DFT results

Calculations on Nb₄V₂Mo₃ (space group #164) with DFT-r2SCAN yield an average volume per atom of 16.1 Å3/atom.